{"formula": "hexagonal YSi₂", "xc": "DFT (r2SCAN)", "crystallographic density Dx [g/cm3]": 4.20, "energy relative to the most stable decomposition products [meV atom⁻¹]": 96, "cohesive energy per atom [eV/atom]": 5.03, "electronic density of states at the Fermi level N(EF) [per eV per atom]": 0.61, "measured": "density 4.265 g/cm³ (hexagonal, X-ray)"}
{"formula": "rhombohedral Al₂Cu₂Ca₃As₄", "sg": "No. 166", "xc": "r2SCAN+rVV10", "crystallographic density Dx [g/cm3]": 4.26, "cohesive energy per atom [eV/atom]": 4.03}